At the DFT-HSE06 level, Pr3(BO3)2Cl3 (space group P63/m) (remark: 4f levels left out) shows a theoretical band gap of 6.34 eV. At the r²SCAN+rVV10 level, monoclinic Rb₂UAs₂S₆ (space group No. 12) shows a minimum As–S interatomic distance of 2.24 Å, a minimum U–S interatomic distance of 2.40 Å and a minimum Rb–S interatomic distance of 3.32 Å.